Calculated properties

Calculations on TaCo6Ti5 (Cmmm, no. 65) with PBEsol+SOC (remark: doubtful) yield a magnetic moment of 0.36 μB per atom.

With DFT (LDA), we obtain for BaIrSiO6 (P312, no. 149) (sheared by +4.5% between the [0001] and [11-20] axes) a magnetic moment of 0.08 μB per atom.